Computed values

Cs2SiI6 [Fm-3m]; DFT-HSE06; computed electronic band gap: 0.81 eV